1. In2AsSb [P3m1], (11-20) surface, 9.0 Å film: PBEsol+D3(BJ) (remark: doubtful: it includes the strain energy of another functional's geometry) surface energy 0.59 J/m2
2. alumina, (0001)-oriented film, around 9 angstroms thick, outermost aluminum swapped out for vanadium: DFT (PBEsol) net moment 0.20 μB/atom
3. sodium lanthanum oxide [No. 141]: RPBE elastic constant C44 36.82 GPa, Poisson's ratio (Hill average) 0.311, longitudinal speed of sound in a polycrystal 5.117 km/s, transverse speed of sound in a polycrystal 2.681 km/s, elastic Debye temperature 346.1 K
4. Nb [Im-3m], (110) surface, 18.7 Å film: DFT (PBE) surface energy 2.06 J/m2; vs measured: Nb (Im-3m): mean surface energy = 2.1 J/m² (high temperature, printed temperature unit doubtful)